We ran PBEsol on Te (111) (Pm-3m, cubic) (10.9 Å thin film) and found that its γ<sub>surf</sub> is 0.35 J/m^2.
When orthorhombic ZnSb (001) (Pbca, orthorhombic) (12.1 Å thin film) is calculated with PET-OMat-S (machine-learned potential), the γ<sub>surf</sub> is 0.24 J/m^2.
When the point defect Ti<sub>Y</sub> in rock salt YSb (1 out of 16) is calculated with PBEsol, the cell parameter a is 6.083 Å, the average of the 6 shortest interatomic distances from the doping site is 2.905 Å and the relative change in mean atomic volume is -1.788 %.
We ran BLYP on the (001) surface of B20 MnSi (P213) (6.7 Å film) and found that its work function φ is 3.75 eV.
When the (10-10) surface of wurtzite ZnS (P63mc) (9.7 Å film) is calculated with PBE, the conduction band minimum below the vacuum level is 3.37 eV. When ZnS (phase not stated) is measured, the electron affinity is 3.9 eV (300 K).
When TaTe<sub>4</sub> (110) (P4/mcc, tetragonal) (18.4 Å thin film) is calculated with PBEsol, the work function φ is 4.07 eV.
When the point defect Mg<sub>Si</sub> (site 3 of 5) in ordered Ge<sub>0.375</sub>Si<sub>0.625</sub> (Cm, monoclinic) (1 out of 20) is calculated with LDA, the cell parameter a is 14.58 Å, the lattice constant b is 3.863 Å, the lattice parameter c is 6.687 Å, the average of the 4 shortest interatomic distances from the doping site is 2.545 Å and the relative change in mean atomic volume is 1.420 %.
We ran r²SCAN+rVV10 on the point defect Sb<sub>Ge</sub> in ZnGeN<sub>2</sub> (P3m1, trigonal) (1 out of 9) and found that its energy of substitution is 2.43 eV.